DFT results

compound & symmetry & case & method & remark & result \\
\hline
ferroelectric orthorhombic HfO2 & - & Se dopant on an O site, substitutional site 4a, first coordination shell 3 × Hf and 1 × O, average site-to-neighbour distance 2.21 Å & r2SCAN with HSE06 band edges & - & ZPL energy for electron capture by the +2 charge state 4.00 eV; structural relaxation energy after a defect of charge +2 captures an electron 2.49 eV; mean energy of the phonons coupled to electron capture by a center of charge +2 48 meV; lower bound on the Huang–Rhys factor S for electron capture in charge state +2 51.8; classical electron capture barrier ΔEb (initial charge +2) 0.23 eV; free-to-bound emission linewidth at 300 K (electron capture in charge state +2) 0.95 eV \\
bare W(110) & - & reaction Si(OH)(OtBu)3 → Si(OtBu)3* + OH* (Si(OH)(OtBu)3 = tris(tert-butoxy)(hydroxy)silane), 1.13 nm² cell & r2SCAN+rVV10 & this method missed its lab check on barriers; crowded by its periodic images; the saddle may be that of another motion & TS energy relative to separated reactants -1.96 eV; greatest barrier out of a local minimum on the reaction path 0.17 eV \\
second transition state in the aqueous cleavage of the Si-O bond of Si(OH)3-OSn(OH)3 (a cluster model of a silicate of Sn) by HF with H3O⁺ & - & 3 further explicit waters, etchant at 1 mol/L, its parts already together, associative path; at this point: 2 H transfers & B3LYP-D4/C-PCM & - & Si–O distance to the leaving group 1.728 angstrom; absolute value of the imaginary frequency 469 cm-1 \\
Sc4Ir7Si6 & Im-3m, no. 229 & r2SCAN-relaxed structure & r2SCAN + Boltzmann transport with a constant mean free path & not checked against measurements & relative resistivity change in a transverse magnetic field (orbital effect, averaged over three axes, B times mean free path of 100 T nm) 0.81 %; relative resistivity change in a transverse magnetic field (orbital effect, averaged over three axes, B times mean free path of 1000 T nm) 22 %; three-axis-averaged longitudinal orbital magnetoresistance at Bλ = 100 T·nm 0.45 %; three-axis-averaged longitudinal orbital magnetoresistance at Bλ = 1000 T·nm 13 % \\
N substituting for one Al atom in the top layer of Al/Rh-terminated RhAl(110) & - & structural relaxation displaces nitrogen from the site & rev-vdW-DF2 & this method missed its lab check on pure metals; metastable, as the impurity lies lower away from the site & energy change on replacing one aluminum atom with nitrogen drawn from gaseous NH3 less 3/2 H2, the removed atom going to solid aluminum 4.47 eV; segregation energy E_seg with respect to the same type of site at a depth of 4.3 Å (negative if this site is favoured) -1.21 eV \\
PCl3 on O-precovered Ru(0001) (quarter monolayer, hcp hollows, 2×2 periodicity) & - & adsorbed without dissociation, 0.99/nm² & rev-vdW-DF2 & not checked against measurements; at best metastable, as a reacted form is lower in r2SCAN+rVV10 & adsorption energy (negative if bound) -1.76 eV \\
pair of neutral N and Tc atoms in vacuum & - & lowest-energy electronic solution found, vs. two non-interacting atoms & scalar-relativistic ωB97M-V & not checked against measurements & potential energy of interaction with the atoms 0.15 Å apart 9894.7 eV; potential energy of interaction with the atoms 0.2 Å apart 5829.2 eV; potential energy of interaction with the atoms 0.25 Å apart 3681.7 eV; potential energy of interaction with the atoms 0.3 Å apart 2410.6 eV; potential energy of interaction with the atoms 0.35 Å apart 1635.3 eV; potential energy of interaction with the atoms 0.4 Å apart 1148.8 eV \\
gaseous [Cu(NH2)]2 & - & - & ωB97M-V//PBE0-D3(BJ) & - & spin multiplicity of the lowest-energy spin state 1 \\
Al–CH3CH(CH2)CH3 bond cleavage in Al(CH3CH(CH2)CH3)2Cl* giving Al(CH3CH(CH2)CH3)Cl* + CH3CH(CH2)CH3* on the Al termination of Al3Ta(110) & - & - & harmonic transition-state theory on rev-vdW-DF2 & this method missed its lab check on barriers & log10 of the backward rate constant in site⁻¹ s⁻¹ at 300 °C and unit coverages 11.4; log10 of the reactive sticking coefficient at 300 °C 0.0 \\
amorphous InGaZnO4 & - & O atom (bonded to 2 Ga and 1 Zn; 2.95 Å from the defect) at an O vacancy (charge +2; the missing O was bonded to 2 Ga and 1 Zn; nearest metals Ga at 2.3 Å, Zn at 2.6 Å, Ga at 3.0 Å, Ga at 3.4 Å and Zn at 3.4 Å) & r2SCAN & not checked against measurements; a learned potential made the glass; without the cell's charged background, about 0.2 eV higher per unit of positive charge; with the core hole its sign may differ & ΔEB(O 1s, initial state) with respect to the pristine-film O average 0.17 eV; initial-state oxygen 1s core-electron binding energy minus that of the same atom without the defect 0.10 eV \\
La interstitial in amorphous SiBCN with an H content of 8% & - & charge state q = +1, lowest-energy site per supercell, averaged over supercells & r2SCAN & the glass is a bond-switching model; the guest binds to a flaw of the glass in some cells & Bader charge of La 2.01 e; net spin magnetization 0 μB \\
a-SiO2 (4.1 OH/nm²) & - & (cyclopentadienyl)tris(dimethylamido)hafnium adsorbed on a full inhibitor layer of trimethoxy(phenyl)silane (bound by SiPh(OMe)3 + H* → SiC8H11O2* + CH4O; 2.1 per nm²), 1.45 nm² supercell & ωB97M-V//r2SCAN+rVV10 & not checked against measurements; one patch of a glass that a learned potential made; the slab has a lower form & ΔE_ads for the molecularly adsorbed state (negative = stable) -0.87 eV \\